Computed values

compound, system, method, remark, result
one N2 molecule on free-standing monolayer h-BN with a divacancy, in its physisorption well, HSE06-D3(BJ) on r²SCAN+rVV10 geometries, the molecule can also react with the sheet, calculated band gap at Γ for a periodic sheet of 70 atoms 3.51 eV
one O atom on a suspended h-BN monolayer with a B-centred tetravacancy (the B and its three nearest neighbours removed), where it lands, HSE06-D3(BJ) on r²SCAN+rVV10 geometries, -, calculated band gap at Γ for a periodic sheet of 68 atoms 4.90 eV
one Si atom on free-standing monolayer h-BN with a single B vacancy whose 3 rim atoms are replaced by O, at the transition state for passing through, HSE06-D3(BJ) on r²SCAN+rVV10 geometries, bonds of the sheet break open, calculated band gap at Γ for a periodic sheet of 71 atoms 2.48 eV
one Si atom on suspended 1H-WS2 monolayer with a closest-spaced top–bottom pair of S vacancies, at the transition state for passing through, HSE06-D3(BJ) on r²SCAN+rVV10 geometries, bonds of the sheet break open, calculated band gap at Γ for a periodic sheet of 79 atoms 0.99 eV